WC gives orthorhombic W₂MoSi₆ (tungsten molybdenum silicide) (space group #21) (remark: doubtful: it includes the strain energy of another functional's geometry) a heat of formation of -0.40 eV/atom.

DFT-PBE gives In2ScGaAl4O12 (space group P1) (remark: doubtful: it includes the strain energy of another functional's geometry) a heat of formation of -2.53 eV/atom.

DFT-PBE predicts that monoclinic Zr₂AsP₃S₁₂ (space group #6) has a heat of formation of -0.63 eV/atom.

MACE-MPA-0 (machine-learned potential) predicts that orthorhombic vanadium-gallium (V₃Ga) (space group #65) has a heat of formation of -0.08 eV/atom.

DFT-PBEsol gives AgAu3Hg4Te4I4 (space group Pm) a heat of formation of -0.16 eV/atom.

vdW-DF-cx gives Li4AgCuBi2 (space group R3m) a heat of formation of -0.29 eV/atom.

DFT-PBEsol gives a 2D slab of HfZrSn₂N₄Cl₄ a heat of formation of -1.09 eV/atom.

SevenNet-l3i5 (machine-learned potential) gives orthorhombic Pb₃GeSSeTe₂ (space group #25) a heat of formation of -0.37 eV/atom.

SevenNet-0+D3(BJ) (machine-learned potential) gives monoclinic HfZrSn₂S₈ (hafnium zirconium tin sulfide) (space group #6) a heat of formation of -1.10 eV/atom.

MACE-MPA-0 (machine-learned potential) gives monoclinic Mo₂Pt₂SSe₄Te₃ (space group #6) (remark: doubtful: it includes the strain energy of another functional's geometry) a heat of formation of -0.27 eV/atom.

DFT (r2SCAN) gives zinc-blende TlBi a heat of formation of 0.16 eV/atom.

DFT-PBEsol gives orthorhombic CuInHfO₄ (copper indium hafnium oxide) (space group #74) (remark: doubtful: a reported test of magnetic order or of stability may not show what is said of it) a heat of formation of -2.04 eV/atom.

SevenNet-l3i5 (machine-learned potential) predicts that monoclinic Be₂LaYO₅ (beryllium lanthanum yttrium oxide) (space group #9) has a heat of formation of -3.11 eV/atom.

vdW-DF-C09 gives monoclinic TiGe₂O₆ (space group #15) a heat of formation of -2.15 eV/atom.

DFT (r2SCAN) predicts that monoclinic Ta₃VO₁₀ (tantalum vanadium oxide) (space group #6) has a heat of formation of -2.93 eV/atom.

MS2 predicts that trigonal Hf₃SeS₅ (space group #157) (remark: doubtful: it includes the strain energy of another functional's geometry) has a heat of formation of -1.59 eV/atom.

DFT-PBEsol gives orthorhombic Ti₂Ni₂GeSi (space group #31) a heat of formation of -0.83 eV/atom.

DFT-PBE predicts that HfTiN2 (space group P2/m) (remark: doubtful: it includes the strain energy of another functional's geometry) has a heat of formation of -1.70 eV/atom.

DFT (r2SCAN) predicts that rhombohedral MnRuO₃ (manganese ruthenium oxide) (space group #161) (remark: doubtful) has a heat of formation of -1.50 eV/atom.

DFT-PBE predicts that monoclinic Ti-Al compound Ti₃Al₈ (space group #12) has a heat of formation of -0.35 eV/atom.

RPBE gives hexagonal Ti₃Co₃Ge₂Si (space group #174) (remark: doubtful: it includes the strain energy of another functional's geometry) a heat of formation of -0.59 eV/atom.

SevenNet-0 (machine-learned potential) gives a 2D slab of ordered GaTe₀.₇₅Se₀.₂₅ a heat of formation of -0.44 eV/atom.

r2SCAN+rVV10 gives orthorhombic calcium orthostannate (Ca₂SnO₄) (space group #55) a heat of formation of -2.80 eV/atom.

r2SCAN+D3(BJ) gives a 2D slab of rhombohedral MoSTe (space group #160) (1 layer) a heat of formation of -0.52 eV/atom.

MACE-MPA-0+D3(BJ) (machine-learned potential) predicts that monoclinic Li₄Cd₂SiGeO₈ (space group #5) has a heat of formation of -2.14 eV/atom.

DFT-PBEsol predicts that tetragonal Mg₄Sb₂O (space group #139) has a heat of formation of -1.02 eV/atom.

DFT-PBEsol predicts that orthorhombic Y₂Sc₃N₅ (yttrium scandium nitride) (space group #71) has a heat of formation of -1.96 eV/atom.

DFT (LDA) gives orthorhombic AlIn₂GaTe₄ (aluminum indium gallium telluride) (space group #23) a heat of formation of -0.15 eV/atom.

r2SCAN+D4 gives Bi2Sb2SSe5 (space group Pm) (remark: doubtful: it includes the strain energy of another functional's geometry) a heat of formation of -0.35 eV/atom.

DFT-PBEsol predicts that rhombohedral ordered Mg₀.₅Zn₀.₅Se (space group #160) has a heat of formation of -0.92 eV/atom.

WC gives monoclinic Hf₂TaNbWC₅ (space group #8) (remark: doubtful: it includes the strain energy of another functional's geometry) a heat of formation of -0.68 eV/atom.

DFT-PBE predicts that orthorhombic Pb₂HfZrS₆ (lead hafnium zirconium sulfide) (space group #26) (remark: doubtful: it includes the strain energy of another functional's geometry) has a heat of formation of -1.13 eV/atom.